Simulation summary

| formula | space group | system | functional | remark | result |
|---|---|---|---|---|---|
| ordered CoAs<sub>0.25</sub>Sb<sub>0.75</sub> | Pmm2, No. 25 | - | PBEsol | - | lattice constant a 3.750 Å; lattice constant b 5.091 Å; lattice constant c 6.491 Å |
| FePt5 | P4/mmm | (110) surface, 7.7 Å film | LDA | - | work function 5.66 eV |
| Ca3Cu2Zn2P4 | P-3m1 | Si substituting for P (3-fold site), 1 in 12 | HSE06 | doubtful: it includes the strain energy of another functional's geometry | substitution energy 1.88 eV |
| Ba<sub>2</sub>Rh | P4<sub>2</sub>/mnm, No. 136 | - | MS-PBEl | - | theoretical band gap 0.00 eV |
| Nb<sub>2</sub>S<sub>5</sub>Se<sub>3</sub>W<sub>2</sub> | P1, No. 1 | Br-on-Se substitution (site 1 of 3), substituted fraction x = 1/6 | r2SCAN | - | density of states within about 0.4 eV of the Fermi level 0.379 states/eV per atom |
| (11-20) S<sub>2</sub>SeY<sub>4</sub> surface | R-3m, No. 166 | slab thickness = 9.6 Å | r2SCAN | - | mean distance to the nearest neighbour 2.708 Å; distance between the film's outermost nuclei 8.222 Å; shortest distance between two atoms 2.594 Å |
| BaCo<sub>2</sub>F<sub>6</sub> | P-31m, No. 162 | Mn-on-Co substitution, substituted fraction x = 1/6 | SOGGA | - | theoretical gap between filled and empty levels 0.322 eV |
| Ag<sub>2</sub>In<sub>2</sub>MgSr | P-3m1, No. 164 | - | r2SCAN | - | density of states within about 0.2 eV of the Fermi level 0.395 states/eV per atom |
| (100) Co<sub>2</sub>La<sub>2</sub>Mg<sub>3</sub> surface | C2/m, No. 12 | slab thickness = 14.9 Å | PBEsol | - | magnetic moment 0.07 μB/atom |
| Ag<sub>5</sub>Cu<sub>2</sub>FePd | Fmm2, No. 42 | - | PBEsol+DMFT | - | largest lasting moment of a d shell in the paramagnet 2.731 μB; largest instantaneous moment of a d shell 2.827 μB |
| Cr<sub>3</sub>Hf<sub>2</sub>Si | P6<sub>3</sub>/mmc, No. 194 | Y-on-Hf substitution, 25% Y-doped | LDA | - | density of states within about 0.4 eV of the Fermi level 0.948 states/eV per atom |
| AgGeInO<sub>4</sub> | I-4, No. 82 | neutral antisite Ag on the Ge sublattice, 28-atom supercell | r2SCAN | - | mean outward shift of the defect site's first shell of neighbours 0.047 Å; largest shift of a host atom 0.847 Å |